Calculated properties

We ran GGA-PBEsol on Ti2Ru4RhAl3 in P4mm and found that its atomic volume is 13.6 Å^3/atom.